First-principles data

interstitially incorporated H close to where the HfO<sub>2</sub>/SiO<sub>2</sub> stack meets a strained Si<sub>0.75</sub>Ge<sub>0.25</sub>(001) layer pseudomorphic to Si (1.6 Å into the amorphous SiO2 from interface 1, the upper (001) face of Si0.75Ge0.25 against SiO2, bonded to 1 O at charge +1, bonded to 1 Si at charge -1) was studied in r2SCAN meta-GGA (remark: one site in one model; shallow levels aren't counted), where its stable charge state for E<sub>F</sub> from E<sub>V</sub> to E<sub>C</sub> in Si<sub>0.75</sub>Ge<sub>0.25</sub> equals -1 e.